Crystal; Case; Functional; Remark; lg(k_des/s⁻¹), molecular desorption, T = 250 °C; lg(k_des/s⁻¹), molecular desorption, T = 400 °C
amorphous SiO2 surface with an OH density of 4.1 nm⁻²; "MoO2Cl2 adsorbed on a full inhibitor layer of pivalic acid (bound by tBuCOOH + OH* → C5H9O2* + H2O; 2.8 per nm²), less one molecule per cell,, 1.45 nm² supercell"; transition-state theory on optB88-vdW//r2SCAN+rVV10; "not checked against measurements; one patch of a glass that a learned potential made; the slab has a lower form; with estimated vibrations"; 11.1; 12.7